* the reaction Ru(Me-amd)2(CO)2(g) + 2 N2H4(g) → Ru(s) + 8 HCN(g) + 2 CO(g) + 9 H2(g), Me-amd: N,N'-dimethylacetamidinate: RPBE//rev-vdW-DF2 (remark: this method missed its lab check, putting depositions too far uphill) ΔE_rxn (electronic) 11.77 eV, ΔG_rxn (200 °C, each gas at 1 bar) -1.47 eV, ΔG_rxn (300 °C, each gas at 1 bar) -3.67 eV, ΔG_rxn (400 °C, each gas at 1 bar) -5.89 eV
* reaction Mo((CH3)3CN)2(N(CH3)2)2(g) + 3 CH3CH(CH3)OH(g) → Mo(s) + 3 CH3C(CH3)O(g) + 4 CH3NCH2(g) + 4 CH4(g): RPBE//rev-vdW-DF2 (remark: this method missed its lab check, putting depositions too far uphill) ΔE_rxn (electronic) 2.06 eV, ΔG_rxn (200 °C, each gas at 1 bar) -4.01 eV, ΔG_rxn (300 °C, each gas at 1 bar) -5.11 eV, ΔG_rxn (400 °C, each gas at 1 bar) -6.21 eV
* the reaction Rh(EtCp)(chd)(g) + 9/4 CH3OH(g) → Rh(s) + 13/2 C2H4(g) + 9/4 CO(g), chd: 1,3-cyclohexadiene: optB88-vdW//rev-vdW-DF2 (remark: this method missed its lab check, putting depositions too far uphill) ΔE_rxn (electronic) 4.66 eV, ΔG_rxn (200 °C, each gas at 1 bar) -0.28 eV, ΔG_rxn (300 °C, each gas at 1 bar) -1.20 eV, ΔG_rxn (400 °C, each gas at 1 bar) -2.10 eV